Computed values

Nb4Ba3O12 (Im-3m) was studied in r²SCAN+rVV10, where its total magnetic moment per atom equals 0.0 Bohr magnetons per atom.
Al2O3 (C2/m) was studied in hybrid DFT (HSE06), where its computed smallest direct gap equals 5.81 eV. As measured, Al2O3 (sapphire, R-3c) has a band gap of 9.0 eV (300 K).